Computed values

Q: What does LAK on r²SCAN+rVV10 geometries give for chlorine-doped 2H-WS$_2$ (P63/mmc) at a doping concentration of 2.3×10²¹ cm⁻³ (6.25% of S sites) (bulk layered material, dopants in the neutral charge state, periodically repeated, pristine-host r2SCAN+rVV10 cell, 3m point symmetry at the dopant site, without SOC) (remark: not checked against measurements; another form is close in energy, and other methods may prefer it; its carriers are neither clearly free nor bound)?
A: The total magnetization per dopant atom is 0.50 Bohr magnetons, the local magnetic moment of Cl is 0.03 Bohr magnetons and the magnetic moment on the atoms neighboring Cl is 0.48 Bohr magnetons.

Task: estimate the r2SCAN result for β-Ga2O3 (C2/m) with Ta on 2.5% of the Ga sites (9.5×10²⁰ cm⁻³) (periodic array of neutral dopants, site beside 6 O, at the undoped r2SCAN lattice, site symmetry m, no spin-orbit coupling) (remark: not checked against measurements).
Answer: total magnetization per dopant atom 0.99 Bohr magnetons, local magnetic moment of Ta 0.71 Bohr magnetons and magnetic moment on the atoms neighboring Ta 0.00 Bohr magnetons